First-principles data

Task: estimate the r²SCAN result for Al at the Σ5 (210)[001] symmetric tilt grain boundary in fcc Ir (one solute atom per 0.83 nm²) (remark: only its sign was checked against measurements; the fracture surfaces are metastable).
Answer: change in Griffith work of interfacial separation per solute atom (Rice-Wang, negative if embrittling), solute at the energetically preferred site on either fracture surface -0.57 eV and Δ(2γ_int), solute at its most stable site on either fracture surface -0.11 J m-2

Task: estimate the RPBE//rev-vdW-DF2 result for the (101) surface of Rh2Si (space group Pnma) (outer planes as cut: Rh/Rh/Si/Si at depths of 0.0/0.2/0.5/1.5 Å, axes: 5.5 × 3.9 × 7.4 Å) (remark: not checked against measurements).
Answer: surface energy σ 2.0 J m-2

Task: estimate the optB88-vdW//PBE0-D3(BJ) result for the gas-phase reaction WOI → WO + I (remark: not checked against measurements; spin-orbit coupling is treated only roughly; a ground state's spin is unsure).
Answer: molar reaction enthalpy at 298 K 297.1 kJ mol⁻¹

Task: estimate the r2SCAN+rVV10 result for polar orthorhombic (Pca21) Hf0.5Zr0.5O2 with Ti on 6.25% of the cation sites ((111) film at -2% biaxial strain, one quasi-random Hf15Zr15Ti2O64 cell, single domain, axis 1 the long one and 3 along the polarization as counted from fluorite) (remark: not checked against measurements).
Answer: e33 -1.98 C/m2, e31 -1.50 C/m2, e32 -1.92 C/m2, e15 -0.24 C/m2 and e24 0.78 C/m2